First-principles data

At the r2SCAN+rVV10 level, cubic LiF(100) on top of tetragonal K₂MgH₄(001) shows a work of separation per unit area of 0.280 J/m2, a smallest cross-interface atomic separation of 2.18 angstrom and an interface dipole (ID) of 0.521 eV.